Computed values

At the ωB97M-V/C-PCM//B3LYP-D4 level, the H<sub>3</sub>O⁺-assisted cleavage of the Si–N bond of Si(NH<sub>2</sub>)(OH)<sub>2</sub>-NHSiH<sub>3</sub> (a Si3N4 model cluster) by HF in water (explicit solvation by 3 extra waters, 1 molar etchant in preassociated form, associative channel) (remark: this method missed its lab check; probably overstates the barrier, as another protonated group would leave first; rough, as its top isn't a saddle; ωB97M-V's Si-N barriers are far below those from measured etch rates) shows a ΔG‡ at 25 °C (maximum rise in G from the reactants or any prior minimum) of 20.9 kJ/mol and a decadic logarithm of the Eyring–Polanyi rate per bond in s⁻¹ at 25 °C with the pre-formed etchant complex at 1 mol dm⁻³ of 9.1.
According to HSE06-D3(BJ)//r²SCAN+rVV10, the reaction O-H* + SiMe3(NMe2) → O-SiMe3* + HNMe2 (first ligand exchange) on hydroxylated HfO<sub>2</sub> (monoclinic) (-111), 2.3 terminal + 2.3 bridging OH/nm^2 (1.31 nm² surface cell) (remark: not checked against measurements; other bonds change too) has a net reaction energy including product desorption, from separated reactants to separated products of -1.21 eV, a reaction energy excluding product desorption (separated reactants to adsorbed products) of -1.66 eV and an energy cost of desorbing the gaseous product from the surface of 0.45 eV.